{"compound": "H₂ILa", "space_group": "No. 164", "system": "isolated sheet, layer number N = 1", "method": "HSE06+D3", "VBM depth below vacuum [eV]": 6.50}
{"compound": "AuNb₄(001) surface", "space_group": "No. 12", "system": "10.8 Å thick film", "method": "r2SCAN+rVV10", "mean density of states in a window of roughly ±0.2 eV centred on E_F [states/eV per atom]": 1.012}
{"compound": "MgGeP2", "space_group": "I-42d", "system": "Nb substituting for Ge, 1 in 8", "method": "PET-OMat-S+D3(BJ) (machine-learned potential)", "substitutional energy [eV]": 0.60}
{"compound": "AuV₈(110) surface", "space_group": "No. 139", "system": "18.8 Å thick film", "method": "vdW-DF3-opt1", "remark": "doubtful: it includes the strain energy of another functional's geometry", "specific surface energy [J m-2]": 3.30}
{"compound": "Ru2B3", "space_group": "P63/mmc", "system": "Zr substituting for Ru, 1 in 16", "method": "BEEF-vdW", "substitutional energy [eV]": 1.02}
{"compound": "AlAs₄Ca₄Ga₃O₄", "space_group": "No. 8", "method": "r2SCAN+D3(BJ)", "remark": "doubtful: it includes the strain energy of another functional's geometry", "ΔE_mix vs. P63mc CaAlAsO and P63mc CaGaAsO [meV/atom]": 0.835}
{"compound": "CNbSnV", "space_group": "No. 164", "method": "mBEEF", "mean density of states in a window of roughly ±0.4 eV centred on E_F [states/eV per atom]": 0.596}
{"compound": "MgCdHg3Te5", "space_group": "Imm2", "method": "GGA-PBEsol", "Hill-averaged shear modulus G_H [GPa]": 13.21, "VRH-averaged elastic modulus E [GPa]": 35.73, "Poisson's ratio (Voigt–Reuss–Hill average)": 0.353, "longitudinal wave speed c_L in a polycrystal [km/s]": 2.950, "shear sound speed (polycrystalline) [km/s]": 1.407, "Θ_D (elastic) [K]": 145.1}
{"compound": "BaCaNi₂Si₂", "space_group": "No. 99", "system": "Lu_Ba, substitution level 1/4", "method": "HSE06 hybrid DFT", "substitutional energy [eV]": -0.34}
{"compound": "Ga₂La₅", "space_group": "No. 15", "system": "Cd_Ga, substitution level 1/8", "method": "r2SCAN meta-GGA", "remark": "doubtful: the cells may differ in a second way, such as a distortion that only some of them made, so their differences needn't come from the stated change", "a-axis length [angstrom]": 10.63, "cell length b [angstrom]": 15.46, "c lattice constant [angstrom]": 6.833}
{"compound": "Nb2MnPd", "space_group": "P4/mmm", "system": "(110) surface, 8.1 Å film", "method": "DFT-LDA", "mean density of states in a window of roughly ±0.2 eV centred on E_F [states/eV per atom]": 0.887}
{"compound": "Al₂Ta", "space_group": "No. 62", "system": "Oᵢ⁰, cell size N_atoms = 24", "method": "r2SCAN meta-GGA", "mean density of states in a window of roughly ±0.4 eV centred on E_F [states/eV per atom]": 0.356}